Simulation summary

compound	symmetry	system	theory	remark	result
alpha-SnO	P4/nmm	vacancy of O, net spin 1 μB at charge +1 and 0 μB at charge 0	HISS + one-dimensional multiphonon theory with HSE06 coupling	one charge is never the lowest (negative U); such values missed their lab check badly, and real capture can be far faster	direct multiphonon capture cross-section at 300 K (hole capture at charge 0) 2.9e-16 cm²
gas-phase addition reaction of WOF4 with HF giving W(OH)F5	-	-	r²SCAN-D4//ωB97X-D3(BJ) (ωB97X-V for some structures)	not checked against measurements	activation enthalpy at 298 K (from separated reactants, singlet path) 37.5 kJ/mol
p(2×1)-O/Mo(110) (0.5 ML, threefold hollow)	-	C atom (bonded to 2 H, O and C; C-O 1.44 Å, C-C 1.51 Å; one of 2 alike) of intact adsorbed Si(OEt)4, at a coverage of 0.89/nm²	RPBE ΔSCF on r²SCAN+rVV10 geometries	not checked against measurements; at best metastable, as a reacted form is lower; the hole is probably overscreened in this small cell	core-level C 1s binding-energy shift (relative to C bonded to 2 H, O and C in gaseous Si(OEt)4, after adding the adsorbate-free surface's work function) -0.09 eV
Pd2In	Pnma	-	LAK	not checked against measurements	product ρλ of resistivity and mean free path (constant mean free path, along a) 20.5 ×10⁻¹⁶ Ω m²; product ρλ of resistivity and mean free path (constant mean free path, along b) 11.0 ×10⁻¹⁶ Ω m²; product ρλ of resistivity and mean free path (constant mean free path, along c) 10.2 ×10⁻¹⁶ Ω m²; product ρλ of resistivity and mean free path (constant mean free path, averaged over directions) 12.6 ×10⁻¹⁶ Ω m²
the gas-phase ligand exchange MoCl4 + GeH4 → MoHCl3 + GeH3Cl	-	-	transition-state theory with Eckart tunneling on ωB97M-V//ωB97X-D3(BJ)	not checked against measurements	log10 of the rate constant in cm³ molecule⁻¹ s⁻¹ (100 °C, high-pressure limit) -28.1; log10 of the rate constant in cm³ molecule⁻¹ s⁻¹ (200 °C, high-pressure limit) -24.9; log10 of the rate constant in cm³ molecule⁻¹ s⁻¹ (300 °C, high-pressure limit) -22.7; log10 of the rate constant in cm³ molecule⁻¹ s⁻¹ (400 °C, high-pressure limit) -21.2
reaction Cu(cyclo[CCHCHCHCH])(P(CH3)3)* → Cu(P(CH3)3)* + cyclo[CCHCHCHCH]* on Al/Cu-terminated θ-CuAl2(101)	-	-	RPBE//rev-vdW-DF2	-	activation barrier from the adsorbed reactant 0.23 eV
V_O carrying 2 extra H atoms near the amorphous HfO2/single-layer MoS2 interface	-	depth in a-HfO2 = 1.1 Å, relative to interface 1	r²SCAN+rVV10	one site in one model; the defect moves or rebonds away from this site; a lower structure may be missing; the passivant doesn't stay bonded at the defect; not checked against measurements	binding energy (positive if bound) relative to 2 separate atoms of interstitial H 5.4 Å into the amorphous HfO2 (Fermi level at the VBM of monolayer MoS2) -1.14 eV; binding energy (positive if bound) relative to 2 separate atoms of interstitial H 5.4 Å into the amorphous HfO2 (Fermi level at mid-gap of monolayer MoS2) -1.14 eV
alpha-Al2O3	R-3c	La on Al's site next to a vacancy of O, in its lowest form at each charge	DFT (r2SCAN)	not checked against measurements	relaxation volume (charge +2, Fermi level at the valence band top) 15.8 Å³; relaxation volume (charge +2, Fermi level at the conduction band bottom) 31.7 Å³; slope of the formation energy with tensile biaxial strain in the (001) plane (charge +2, Fermi level at the valence band top) -121 meV/%; slope of the formation energy with tensile strain under uniaxial stress along [100] (charge +2, Fermi level at the valence band top, minimum over orientations) -65 meV/%; slope of the formation energy with tensile strain under uniaxial stress along [100] (charge +2, Fermi level at the valence band top, maximum over orientations) -12 meV/%